Calculated properties

crystal, space group, system, theory, result, experiment
CaB4O7, Cmcm, -, DFT-PBEsol, formation enthalpy -2.69 eV atom⁻¹, CaB4O7 (P21/c): formation enthalpy -3488 kJ/mol (298 K)
NiO4Zn2, Imma, under biaxial strain of -1.5% in the (010) plane, PBEsol+DMFT, largest local d moment surviving at long times in the paramagnet 0.310 μ_B; maximum instantaneous local moment of a d shell 1.235 μ_B; quasiparticle mass enhancement 1.268, -
Br4CrLi2, C2/m, lattice parameters set to Li2CrCl4 values, PBEsol+DMFT, largest local d moment surviving at long times in the paramagnet 3.969 μ_B; maximum instantaneous local moment of a d shell 4.031 μ_B, -
HfMn3Ga8, P3m1, at 6 GPa, rSCAN, reflectance at 589 nm 63.17 %; optical constant n at 589 nm 3.602; imaginary part of the refractive index at 589 nm 4.235; optical constant n at 193 nm 0.991; imaginary part of the refractive index at 193 nm 2.766, -